Simulation summary

Within SG4, monoclinic silver zinc indium selenide AgZn2InSe4 in Pm, #6 is found to have a lowest ω_opt(Γ) (< 0 if imaginary) of 13.58 1/cm.